Calculated properties

According to DFT (PBEsol), orthorhombic ordered In0.5Al0.5As0.5Sb0.5 (space group Pmm2) ([010] axis strained uniaxially by +2.4%) has a volume of 28.6 Å³ per atom.
At the rev-vdW-DF2 level, monoclinic Cs2AuInH6 (space group Cm) (remark: doubtful: it includes the strain energy of another functional's geometry) shows a formation energy of -0.14 eV per atom.
At the r2SCAN meta-GGA level, tetragonal CoNi8 (space group I4/mmm) shows a net magnetic moment of 0.87 μB per atom.
At the r2SCAN meta-GGA level, tetragonal K3In2Br5 (space group I4/mmm) (applied [110]–[001] shear of +2.25%) shows a lowest optical phonon at the zone centre (negative if imaginary) of 11.99 cm⁻¹.
According to rVV10, Pd3TeS3Se2 (space group Cm) has a formation energy of -0.28 eV per atom.
According to PBEsol+DMFT, tetragonal MnCo3Al2 (space group P4/mmm) has a largest lasting moment of a d shell in the paramagnet of 3.366 μB and a largest instantaneous moment of a d shell of 3.565 μB.
At the MS-B86bl level, trigonal HfTi2Cu3 (space group P-3m1) shows a net magnetic moment of 0.47 μB per atom.
At the HSE12 level, rhombohedral Be3Zn2S5 (space group R3m) shows a theoretical band gap of 3.98 eV.
At the SevenNet-l3i5 (machine-learned potential) level, tetragonal BaSrCaRuO6 (space group I-4) shows a formation energy of -2.15 eV per atom.
According to HSE06 hybrid DFT, monoclinic MnReIr10 (space group C2/m) has a volume of 14.0 Å³ per atom.
According to DFT (PBEsol), cubic ZrW (space group Fd-3m) has a volume of 17.9 Å³ per atom.
According to AM05, tetragonal Mo2IrZn (space group P4/mmm) has a theoretical band gap of 0.00 eV.